Calculated properties

Compound	Space group	Case	Method	Result
La2BiN	#129	-	r2SCAN meta-GGA	net moment 0.00 μB per atom
Y6CrGe2S14	#1	(001)-oriented surface	HSE06, as a correction to r2SCAN+rVV10	ionisation energy by HSE06 5.27 eV; electron affinity by HSE06 3.57 eV
FeTiTaO6	P42nm	-	r2SCAN+U	energy of formation -2.81 eV per atom
HgAs2	#12	(001)-oriented surface	r2SCAN+D4	work function 4.35 eV
AgAlSnS4	#91	-	HSE06 hybrid DFT	theoretical band gap 1.81 eV
Ti3MoRe2	#65	(001)-oriented surface	r2SCAN meta-GGA	surface energy 2.71 J/m²
Ag16Ga8Al7SbTe32	I-4	-	DFT (PBEsol)	net moment 0.00 μB per atom
CuHg2BSe4	#82	-	r2SCAN meta-GGA	energy of the cheapest swap of two unlike atoms 0.26 eV
Li2BaAu3	#191	-	r2SCAN+rVV10	density 10.07 g/cm³; energy above competing phases 58 meV/atom; cohesive energy 3.37 eV/atom; states at Fermi level 0.40 per eV per atom
Na3Sr3Bi2P	#189	-	r2SCAN+rVV10	binding energy of a hydrogen-like donor 8.0 meV; orbital radius of a hydrogen-like donor 59.5 Å; static permittivity that screens a point charge 15.1
ZnTe	#216	-	r2SCAN+rVV10	energy above competing phases -365 meV/atom
BeCN2	#119	interstitial Na atom (Na(i))	r2SCAN, against HSE06's band edges	defect's donor level, below the conduction-band bottom 1.98 eV; defect's acceptor level, above the valence-band top 3.03 eV; defect's deepest level, from the nearer band edge 1.98 eV